First-principles data

| compound | space group | case | method | remark | result |
|---|---|---|---|---|---|
| infinite-layer GdNiO2 | - | P = 8 GPa | PET-OMat-S (machine-learned potential) | - | volume per atom 12 Å³ per atom |
| CCrN4Nb4 | I4mm, #107 | - | PBEsol | doubtful | density of states within about 0.2 eV of the Fermi energy 0.438 states/eV per atom; max. atomic spin moment ms 2.335 μ_B |